First-principles data

copper stannate (CuSnO$_3$) [No. 155] | vdW-DF-cx (remark: doubtful: the run may have ended in a false, metastable or unconverged electronic or spin state) | D(E) averaged from about 0.2 eV below to about 0.2 eV above E$_F$: 0.779 states/eV per atom | maximum spin magnetic moment on a single atom: 0.003 μB
lead zirconate (PbZrO$_3$) [No. 221], at 5 GPa | DFT-HSE06 | calculated energy gap: 3.48 eV